* OH-terminated α-cristobalite SiO2(101) bearing 4.9 single Si–OH groups per square nanometer, C atom (in C6H16HfN2; bonded to 3 H and N; one of 2 alike) of the adsorbed product of the step O-Hf(NEtMe)3* + H → O-Hf(NEtMe)2* + HNEtMe (earlier: Hf(NEtMe)4 binds at O-H and loses NEtMe as HNEtMe), coverage = 0.61/nm2: HSE06 ΔSCF on r²SCAN+rVV10 geometries (remark: not checked against measurements; the product may have lower forms) C 1s CLS referenced to C bonded to 3 H and N in free Hf(NMeEt)4, average of 4 like atoms 0.08 eV
* hydroxylated α-Al2O3(1-102), with 4.1 terminal OH and 4.1 bridging OH per nm², C atom (in C2H5S; bonded to 3 H and C) of reacted EtSH (split into C2H5S (on Al) and H (on O)), coverage 0.82 per nm²: PBEsol ΔSCF on r²SCAN+rVV10 geometries (remark: not checked against measurements; other products may be lower) C 1s XPS chemical shift from C bound to 3 H and one C in gas-phase CH3CH2SH -1.15 eV